Mn substituting for Al at the Σ5 (310)[001] symmetric tilt grain boundary in θ-CuAl2, 1.1 solute atoms/nm² by DFT-r2SCAN (remark: may include another fault beside the boundary) => shortest Mn-Al distance 2.65 Å, shortest Mn-Cu distance 2.92 Å, Bader charge of the Mn solute 0.22 e, expansion normal to the boundary, relative to the clean one -0.01 Å, magnetic moment of the Mn solute 3.79 μB